DFT results

With HSE06, we obtain for BiCuO(AsO4) (space group P-1) a calculated band-gap energy of 3.87 eV.

Calculations on AlF<sub>3</sub> (aluminum fluoride) (space group P4/mbm) with r²SCAN shifted to the HSE06 gap yield an absorption threshold for vertical transitions at α = 1 μm⁻¹ of 10.94 eV, a calculated excess of the optical onset over the energy gap of 0.83 eV, an absorption threshold for vertical transitions at α = 10 μm⁻¹ of 11.26 eV, a direct absorption coefficient at 589 nm of 0.00 per μm and an ideal solar cell efficiency η (thickness L = 0.5 μm, direct absorption) of 0.0 %.

With r²SCAN+rVV10, we obtain for C<sub>16</sub>H<sub>14</sub>N<sub>4</sub>O<sub>2</sub> (space group P-1) a calculated smallest direct band-gap energy E<sub>g</sub>,dir of 1.30 eV.

With r²SCAN+rVV10 shifted to the HSE06 gap, we obtain for KMnScTe<sub>3</sub> (space group Cmcm) a calculated excess of the optical onset over the energy gap of 0.19 eV, an absorption threshold for vertical transitions at α = 10 μm⁻¹ of 2.27 eV, a direct absorption coefficient at 589 nm of 2.9 per μm and an ideal solar cell efficiency η (thickness L = 0.5 μm, direct absorption) of 19.7 %.

With r2SCAN, we obtain for BiGe<sub>2</sub>Sc<sub>6</sub>Se<sub>3</sub> (space group C2/m) an elastic stiffness C46 of -8.0 GPa.

With GW (G₀W₀@r²SCAN), we obtain for calcite-type GaBO3 (space group R-3c) a calculated band-gap energy of 7.27 eV.

With r²SCAN+rVV10, we obtain for BiGe<sub>2</sub>Sr<sub>2</sub> (space group Cmmm) an elastic stiffness C11 of 66.5 GPa, an elastic stiffness C12 of 45.2 GPa, an elastic stiffness C13 of 30.4 GPa, an elastic stiffness C22 of 99.5 GPa, an elastic stiffness C23 of 9.2 GPa and an elastic stiffness C33 of 79.7 GPa.

With r²SCAN+rVV10 shifted to the HSE06 gap, we obtain for CsKZrS3 (space group C2/c) a principal refractive index at 589 nm (axis close to the bc-plane normal) of 2.09, a refractive index n along [010] at λ = 589 nm of 2.26 and a principal refractive index at 589 nm (axis inclined 5° to c) of 2.30.